W5Ta2 [R-3m, #166] / DFT-r2SCAN / e-ph resistivity at 300 K (I ∥ ab) 4.572 micro-ohm cm / phonon-induced electrical resistivity in the c direction at 300 K 5.436 micro-ohm cm / electron-phonon coupling parameter 0.173 / electronic mean free path ℓ at 300 K 24.19 nm
ZrSb2 [P4/nmm] / DFT-PBEsol / e-ph resistivity at 300 K (I ∥ ab) 26.54 micro-ohm cm / phonon-induced electrical resistivity in the c direction at 300 K 129.0 micro-ohm cm / electron-phonon coupling parameter 0.546 / electronic mean free path ℓ at 300 K 5.968 nm